First-principles data

compound & system & method & remark & thermochemical threshold E$_{th}$(0 K) [eV] \\
\hline
gas-phase dissociative attachment (e + WF(OH) → OH⁻ + WF) & - & PBE0-D3(BJ)//ωB97X-D3(BJ) & not checked against measurements; a ground state's spin is unsure & 3.48 \\
gas-phase dissociative ionization e⁻ + AsH2(OtBu) → AsH2⁺ + OtBu + 2 e⁻ & - & CCSD(T)//ωB97X-D3(BJ) & not checked against measurements & 12.21 \\
gas-phase dissociative electron attachment e⁻ + n-C4H10 → nBu + H⁻ & parent molecule: butane & r2SCAN-D4//ωB97X-D3(BJ) & not checked against measurements & 3.38 \\
the gas-phase dissociative ionization e⁻ + TaF5(C2H4) → TaF4(C2H4)⁺ + F + 2 e⁻ & - & r2SCAN-D4//ωB97X-D3(BJ) & not checked against measurements & 12.98 \\
gas-phase ion-pair formation e⁻ + dmp → (CH3)2NCH2CH2CH⁺ (rearranged) + H⁻ + e⁻ & parent molecule: 3-dimethylaminopropyl radical & ωB97M-V//ωB97X-D3(BJ) & not checked against measurements & 8.30 \\
gas-phase reaction e + AlH$_2$(PH$_3$) → PH$_3$⁺ + AlH$_2$ + 2e & - & PBE0-D3(BJ)//ωB97X-D3(BJ) & not checked against measurements & 10.40 \\
gas-phase dissociative ionization e⁻ + SrMe2 → SrMe + CH3⁺ + 2 e⁻ & - & r2SCAN-D4//ωB97X-D3(BJ) & not checked against measurements & 11.96 \\
the gas-phase dissociative electron attachment e⁻ + SiH(OEt)2 → SiH(OEt)⁻ + OEt & - & B2GP-PLYP-D3(BJ)//ωB97X-D3(BJ) & not checked against measurements; a structure keeps a stray imaginary mode & 3.06 \\
gas-phase electron-impact dissociative ionization SiO$_2$ + e⁻ → O⁺ + SiO + 2e⁻ & - & B2GP-PLYP-D3(BJ)//ωB97X-D3(BJ) & not checked against measurements & 18.01 \\
gas-phase dissociative electron attachment e⁻ + AlCl2(OiPr) → AlCl2⁻ + OiPr & - & PBE0-D3(BJ)//ωB97X-D3(BJ) & not checked against measurements & 2.40 \\
gas-phase ion-pair formation e⁻ + Co(EtCp)2 → Co(EtCp)⁺ + EtCp⁻ + e⁻ & - & PBE0-D3(BJ)//ωB97X-D3(BJ) & not checked against measurements & 8.40 \\
process e⁻ + CoI(CO)$_3$ → CoI(CO)$_2$⁻ + CO (DEA, gas phase) & - & r2SCAN-D4//ωB97X-D3(BJ) & not checked against measurements; a ground state's spin is unsure & -1.00 \\
gas-phase dissociative electron attachment e⁻ + ZrCp(NMe2)3 → Zr(NMe2)3⁻ + Cp & - & PBE0-D3(BJ)//ωB97X-D3(BJ) & not checked against measurements & 3.93 \\
process e⁻ + In(OH)$_3$ → In(OH)$_2$⁻ + OH (DEA, gas phase) & - & CCSD(T)//ωB97X-D3(BJ) & not checked against measurements & 1.14 \\
ion-pair production in the gas phase (e + Ta(SH)$_5$ → Ta(SH)$_4$⁺ + SH⁻ + e) & - & B2GP-PLYP-D3(BJ)//ωB97X-D3(BJ) & not checked against measurements & 7.21 \\
the gas-phase ion-pair formation e⁻ + Mo(EtCp)(CO)2 → Mo(EtCp)(CO)⁻ + CO⁺ + e⁻ & - & ωB97M-V//ωB97X-D3(BJ) & not checked against measurements; a ground state's spin is unsure & 15.50 \\
the gas-phase dissociative electron attachment e⁻ + Si(SiMe3)Cl2 → SiCl2⁻ + SiMe3 & - & PBE0-D3(BJ)//ωB97X-D3(BJ) & not checked against measurements & 0.64 \\
the gas-phase dissociative electron attachment e⁻ + VO2(OH) → VO(OH) + O⁻ & - & B2GP-PLYP-D3(BJ)//ωB97X-D3(BJ) & not checked against measurements & 4.95 \\
the gas-phase dissociative electron attachment e⁻ + CF3OCHF2 → CF3OCHF⁻ (rearranged) + F & parent molecule: difluoromethyl trifluoromethyl ether & ωB97M-V//ωB97X-D3(BJ) & not checked against measurements & 2.00 \\
the gas-phase dissociative electron attachment e⁻ + ReCl3 → ReCl2⁻ + Cl & - & r2SCAN-D4//ωB97X-D3(BJ) & not checked against measurements & 1.56 \\
O⁻ + SO⁺ ion-pair channel of gas-phase SO$_2$ under electron impact & - & r2SCAN-D4//ωB97X-D3(BJ) & not checked against measurements & 14.51 \\
the gas-phase dissociative ionization e⁻ + RuCp(CO) → Ru(CO)⁺ + Cp + 2 e⁻ & - & r2SCAN-D4//ωB97X-D3(BJ) & not checked against measurements & 11.29 \\
gas-phase ion-pair formation e⁻ + Mo(iPr)Cl5 → Mo(iPr)Cl4⁺ (rearranged) + Cl⁻ + e⁻ & - & ωB97M-V//ωB97X-D3(BJ) & not checked against measurements & 5.20 \\
Ag(OH)(g) + e⁻ → Ag(g) + OH⁻(g) & - & PBE0-D3(BJ)//ωB97X-D3(BJ) & not checked against measurements & 0.61 \\
gas-phase dissociative ionization e⁻ + GaMe2(iBu) → GaMe2⁺ + iBu + 2 e⁻ & - & PBE0-D3(BJ)//ωB97X-D3(BJ) & not checked against measurements & 8.88 \\
the gas-phase dissociative electron attachment e⁻ + SiHFBr2 → SiHBr2 + F⁻ & - & B2GP-PLYP-D3(BJ)//ωB97X-D3(BJ) & not checked against measurements & 3.08 \\
the gas-phase dissociative ionization e⁻ + W(NH2) → W + NH2⁺ + 2 e⁻ & - & PBE0-D3(BJ)//ωB97X-D3(BJ) & not checked against measurements; includes a large, rough spin-orbit shift; a ground state's spin is unsure & 14.56 \\
S-loss channel forming TaS⁻ in DEA to gaseous TaS$_2$ & - & PBE0-D3(BJ)//ωB97X-D3(BJ) & not checked against measurements & 4.14 \\
reaction LaFCl$_2$(g) + e⁻ → LaCl$_2$⁺(g) + F(g) + 2e⁻ & - & PBE0-D3(BJ)//ωB97X-D3(BJ) & not checked against measurements & 12.56 \\
dissociative ionization channel e⁻ + Al(O$_2$CH) → O$_2$CH⁺ + Al + 2e⁻ (gas phase, rearranged cation) & - & B2GP-PLYP-D3(BJ)//ωB97X-D3(BJ) & not checked against measurements & 12.84 \\
dissociative attachment process e + SbH$_2$(SH) → H⁻ + SbH(SH) in the gas phase & - & CCSD(T)//ωB97X-D3(BJ) & not checked against measurements & 1.94 \\
gas-phase dissociative ionization e⁻ + GeHEt → GeEt + H⁺ + 2 e⁻ & - & CCSD(T)//ωB97X-D3(BJ) & not checked against measurements & 16.53 \\